Computed values

Calculations on negative charge carriers (e⁻) in post-perovskite MgGeO$_{3}$ with r2SCAN+SOC yield a maximum power factor divided by relaxation time at 300 K of 2.3 ×10¹⁰ W/(m K² s), a maximum power factor divided by relaxation time at 600 K of 6.5 ×10¹⁰ W/(m K² s) and a maximum power factor divided by relaxation time at 900 K of 12 ×10¹⁰ W/(m K² s).
Calculations on electrons in Li16Ta2ON8 (R-3) with HSE06+SOC yield a maximum power factor divided by relaxation time at 300 K of 11 ×10¹⁰ W/(m K² s), a maximum power factor divided by relaxation time at 600 K of 27 ×10¹⁰ W/(m K² s) and a maximum power factor divided by relaxation time at 900 K of 39 ×10¹⁰ W/(m K² s).
Calculations on negative charge carriers (e⁻) in monoclinic RhBi$_{2}$ with HSE06+SOC yield a maximum power factor divided by relaxation time at 300 K of 13 ×10¹⁰ W/(m K² s), a maximum power factor divided by relaxation time at 600 K of 39 ×10¹⁰ W/(m K² s) and a maximum power factor divided by relaxation time at 900 K of 55 ×10¹⁰ W/(m K² s).
With HSE06+SOC, we obtain for negative charge carriers (e⁻) in triclinic Zn$_{6}$VO$_{4}$(PO$_{4}$)$_{3}$ (P1) (remark: The electrons are so heavy that they may hop rather than move in bands, which the calculation assumes) a maximum power factor divided by relaxation time at 300 K of 4.8 ×10¹⁰ W/(m K² s), a maximum power factor divided by relaxation time at 600 K of 4.5 ×10¹⁰ W/(m K² s) and a maximum power factor divided by relaxation time at 900 K of 3.7 ×10¹⁰ W/(m K² s).
Calculations on hole transport in monoclinic Hg$_{2}$ZnSe$_{3}$ (Cc) with HSE06+SOC yield a maximum power factor divided by relaxation time at 300 K of 6.4 ×10¹⁰ W/(m K² s), a maximum power factor divided by relaxation time at 600 K of 22 ×10¹⁰ W/(m K² s) and a maximum power factor divided by relaxation time at 900 K of 41 ×10¹⁰ W/(m K² s).
With HSE06+SOC, we obtain for hole transport in tetragonal BaC$_{2}$ a maximum power factor divided by relaxation time at 300 K of 96 ×10¹⁰ W/(m K² s), a maximum power factor divided by relaxation time at 600 K of 120 ×10¹⁰ W/(m K² s) and a maximum power factor divided by relaxation time at 900 K of 120 ×10¹⁰ W/(m K² s).
Calculations on negative charge carriers (e⁻) in half-Heusler HfIrBi with HSE06+SOC yield a maximum power factor divided by relaxation time at 300 K of 0.74 ×10¹⁰ W/(m K² s), a maximum power factor divided by relaxation time at 600 K of 2.9 ×10¹⁰ W/(m K² s) and a maximum power factor divided by relaxation time at 900 K of 6.1 ×10¹⁰ W/(m K² s).
Calculations on electrons in CuSnSbSe3 (P21/m) with r2SCAN+SOC (remark: The undoped crystal's own electrons and holes change the coefficient by 10 μV/K or more up to 10¹⁹ per cm³ at 600 K and up to 10²⁰ at 900 K, and the second set's often at heavier doping and lower temperature too. Those values hang on the gap, and on giving electrons and holes the same relaxation time. r2SCAN usually makes a gap too narrow. HSE06 gives these bands a gap of 0.66 eV) yield a maximum power factor divided by relaxation time at 300 K of 22 ×10¹⁰ W/(m K² s), a maximum power factor divided by relaxation time at 600 K of 53 ×10¹⁰ W/(m K² s) and a maximum power factor divided by relaxation time at 900 K of 80 ×10¹⁰ W/(m K² s).